Calculated properties

| Formula | Space group | System | Theory | Longest distance from Al to its first shell of neighbours [Å] | Strain normal to the (001) plane [%] |
|---|---|---|---|---|---|
| ordered Ga0.2Al0.8P | Cm | +2% biaxial strain in the (001) plane | PBEsol | 2.397 | -1.638 |